DFT results

| formula | symmetry | case | functional | remark | surface energy per unit area [J/m^2] |
|---|---|---|---|---|---|
| orthorhombic Nb3Co2NiSi3 | Pnma | (110) face | DFT (r2SCAN) | - | 2.80 |
| cubic Sc4Cu3Ag | Im-3m | (110) face | DFT (r2SCAN) | - | 1.36 |
| ScGa3N4 | Pmn21 | (120) surface | DFT (r2SCAN) | - | 1.75 |
| monoclinic Tl6Cd2Br3Cl7 | Pm | (10-1) face | r2SCAN+rVV10 | - | 0.29 |
| orthorhombic RbCuHfSeS2 | Cmcm | (130) face | DFT (r2SCAN) | - | 0.40 |
| orthorhombic SrCe2O4 | Cmcm | (131) face | DFT (r2SCAN) | - | 0.83 |
| monoclinic B2TeO6 | P2_1/c | (30-2) face | r2SCAN+D4 | - | 1.16 |
| orthorhombic LiSrAs | Pnma | (100) face | r2SCAN+rVV10 | - | 0.90 |
| Ac3Cu4Si4 | Immm | (112) surface | DFT (r2SCAN) | - | 1.09 |
| hexagonal ReB3 | P-6m2 | (21-30) face | DFT-PBEsol | - | 3.66 |
| GaVO4 | P-1 | (010) surface | DFT (r2SCAN) | - | 0.70 |
| In31Bi29O | Cm | (001) surface | DFT (r2SCAN) | - | 0.15 |
| orthorhombic Ti2NiPd5 | Cmcm | (110) face, spin-unpolarized | DFT (r2SCAN) | - | 1.99 |
| tetragonal Na3AgAl4O8 | P-4 | (101) face | DFT (r2SCAN) | - | 1.39 |
| tetragonal La3Ni8P8 | P4/mmm | (001) face, spin-unpolarized | DFT (r2SCAN) | - | 0.69 |
| monoclinic PtRuP8F24 | C2 | (11-2) face | r2SCAN+rVV10 | perhaps lowered by a distortion | 0.10 |
| orthorhombic Hf3Pt2CuInSn2 | Imm2 | (011) face | DFT (r2SCAN) | may be polar | 2.03 |
| orthorhombic BiRhO3 | Pnma | (011) face | DFT (r2SCAN) | - | 0.87 |
| Hf7AsO16 | P1 | (010) surface | DFT (r2SCAN) | - | 1.35 |
| cubic In2Ti2O7 | Fd-3m | (211) face | DFT (r2SCAN) | perhaps lowered by a distortion | 0.96 |
| Sc2MgCu2 | P4/mbm | (201) surface | DFT (r2SCAN) | - | 1.31 |
| tetragonal Na3Ba4CuTe4F4 | P-42m | (102) face | r2SCAN+rVV10 | - | 0.54 |
| orthorhombic MoAlGe | F222 | (111) face | DFT (r2SCAN) | - | 1.89 |
| monoclinic Tb4Zr2N5 | C2/m | (021) face | DFT (r2SCAN) | - | 1.69 |